## NV⁻ in diamond with back Ge+Ge+Ge at (+2, +2, −2)% strain, 0.57% ¹³C
VASP (PBE) and PyCCE results
average number of nuclear-spin memories per center: 0.143
T2* (Ramsey): 3.98 µs
Hahn-echo coherence time T2: 1.70 ms